First-principles data

compound & symmetry & system & theory & result \\
\hline
Cu$_{5}$Rh & No. 65 & V$_{Rh}$ (q = 0), 36-atom simulation cell & r²SCAN+SOC & average DOS within approximately ±0.4 eV of the Fermi level 0.470 states/eV per atom \\
Zr$_{3}$B$_{4}$ & No. 71 & H$_{i}$ (q = 0), 35-atom simulation cell & DFT-PBEsol & average DOS within approximately ±0.4 eV of the Fermi level 0.391 states/eV per atom \\
Zr$_{6}$NO & No. 163 & F$_{O}$, 1 out of 4 & HSE12s & average DOS within approximately ±0.4 eV of the Fermi level 0.477 states/eV per atom \\
NbTa$_{2}$Hf$_{9}$O$_{3}$ & No. 164 & - & DFT (r2SCAN) & average DOS within approximately ±0.4 eV of the Fermi level 0.540 states/eV per atom \\
Pt$_{4}$S$_{3}$Te$_{5}$ & No. 156 & V$_{S}$ (q = 0) (site 1 of 3), 36-atom simulation cell & rVV10 & average DOS within approximately ±0.4 eV of the Fermi level 0.421 states/eV per atom \\
Zr$_{4}$Hf$_{2}$CN$_{5}$ & No. 47 & As$_{N}$ (site 1 of 3), 1 out of 20 & BEEF-vdW & average DOS within approximately ±0.4 eV of the Fermi level 0.320 states/eV per atom \\
Ir$_{3}$Ta$_{2}$Mg$_{2}$ & No. 166 & V$_{Ir}$ (q = 0) (11-fold site), 28-atom simulation cell & TASK & average DOS within approximately ±0.4 eV of the Fermi level 0.333 states/eV per atom \\
RhIr$_{4}$Y$_{2}$B$_{4}$ & No. 69 & Ni$_{Ir}$ (site 1 of 2), 1 out of 12 & DFT (r2SCAN) & average DOS within approximately ±0.4 eV of the Fermi level 0.318 states/eV per atom \\
NiMo$_{3}$ & No. 223 & - & hybrid DFT (HSE06) & average DOS within approximately ±0.4 eV of the Fermi level 0.750 states/eV per atom \\
Ni$_{2}$Pt$_{2}$W & No. 12 & H$_{i}$ (q = 0), 30-atom simulation cell & AM05 & average DOS within approximately ±0.4 eV of the Fermi level 0.808 states/eV per atom \\
CrFrN$_{2}$ & No. 227 & Mo$_{Cr}$, 1 out of 8 & optB88-vdW & average DOS within approximately ±0.4 eV of the Fermi level 0.433 states/eV per atom \\
PdSi$_{2}$P$_{3}$ & No. 44 & - & r²SCAN+SOC & average DOS within approximately ±0.4 eV of the Fermi level 0.137 states/eV per atom \\
Al$_{6}$Ru$_{5}$ & No. 12 & Zn$_{Al}$ (13-fold site), 1 out of 18 & DFT (r2SCAN) & average DOS within approximately ±0.4 eV of the Fermi level 0.718 states/eV per atom \\
Rh$_{3}$Y$_{2}$Ge & No. 166 & Ga$_{Ge}$, 1 out of 4 & WC & average DOS within approximately ±0.4 eV of the Fermi level 0.540 states/eV per atom \\
WRb$_{2}$F$_{4}$Cl$_{2}$ & No. 12 & I$_{Cl}$, 1 out of 8 & hybrid DFT (HSE06) & average DOS within approximately ±0.4 eV of the Fermi level 0.024 states/eV per atom \\
Ni3Fe2Co & P1 & - & DFT (r2SCAN) & average DOS within approximately ±0.4 eV of the Fermi level 0.747 states/eV per atom; spin polarization near the Fermi level -64.14 %; largest local magnetic moment (spin contribution) 2.981 Bohr magnetons \\